Within PBEsol, 2H-aluminum nitride (sheared by +2.25% between the [11-20] and [1-100] axes) is found to have an average electron effective mass of 0.29 m_0.
Within HSE06, monoclinic Sr4CoNi3Ga8 in Cm, No. 8 is found to have a mean atomic volume of 20.2 Å3/atom.
Within PBEsol+DMFT, tetragonal Mn4NiAl5 in P4/mmm, No. 123 ((100) plane strained biaxially by +2%, remaining dimensions unchanged) is found to have a calculated band-gap energy of 0.00 eV.
Within LAK, In2GaAlP4 in R3m is found to have a directional harmonic mean hole mass ⟨1/mh*⟩⁻¹ of 0.307 m_0.
Within HSE06, tetragonal YRh2B2C in I4/mmm, No. 139 (pressurized to 5 GPa) is found to have a DOS within ~0.2 eV of EF of 0.214 states/eV per atom.
VAu3 in Pm-3m was studied in HSE06, where its calculated band-gap energy equals 0.00 eV.
Within HSE06, tetragonal Ag2CuRu2 in I4/mmm, No. 139 is found to have a mean atomic volume of 14.8 Å3/atom.
21R-silicon carbide (sheared by +2.25% between the [1-100] and [0001] axes) was studied in HSE06, where its calculated band-gap energy equals 2.66 eV. Experiment gives unstrained SiC (21R, R3m) a band gap of 2.86 eV (exciton energy gap, at 4.2 or 6 K).